Calculated properties

The reaction O-TaCl4* + ZnEt2 → O-TaEtCl3* + ZnEtCl (ligand swap with a co-reactant; following O-H* + TaCl5 → O-TaCl4* + HCl; the grafted Ta is bonded to one O and one OH of the surface) on α-cristobalite SiO₂(101) with 4.9 Q3 silanols (single Si-OH) per nm² (1.63 nm² surface cell) was studied in RPBE//r²SCAN+rVV10 (remark: not checked against measurements; no saddle was found; the barrier from the intact adsorbed state is unknown), where its overall barrier (largest rise from any state to a later one, desorption included) equals 0.28 eV.